DFT results

- AsCoO5V (C2/c, #15): HSE06 hybrid DFT magnetic moment per atom 0.62 μ_B/atom